| Formula | System | Theory | Remark | Result |
|---|---|---|---|---|
| free-standing (111) slab of monoclinic (P21/c) ZrO₂ with 3 cation layers | adsorbate density 4 H₂O/49 Å² on each face | r²SCAN+rVV10 | not checked against measurements | effective coordination number in cation layer 1 (counted from the surface, mean of both faces) 6.6; effective coordination number in cation layer 2 (counted from the surface, mean of both faces) 6.6 |
| unsupported (210) nanosheet comprising 3 cationic layers of antipolar Pbca-Hf₀.₅Zr₀.₅O₂ | bare slab with cations ordered in alternating Hf and Zr planes, Miller indices for a 10.0 × 5.2 × 5.1 Å cell | r²SCAN+rVV10 | not checked against measurements; it may have no barrier to the lower form; only metastable | effective coordination number in cation layer 1 (counted from the surface, mean of both faces) 4.9; effective coordination number in cation layer 2 (counted from the surface, mean of both faces) 6.6 |
| a free-standing (110) film of 5 cation layers cut from tetragonal (P42/nmc) HfO2 | indexed on a 3.6 × 3.6 × 5.2 Å cell, bare, held to its symmetry | r²SCAN+rVV10 | not checked against measurements; keeps its phase only while its symmetry is held | effective coordination number in cation layer 1 (counted from the surface, mean of both faces) 5.0; effective coordination number in cation layer 2 (counted from the surface, mean of both faces) 6.4; effective coordination number in cation layer 3 (counted from the surface, mean of both faces) 6.3 |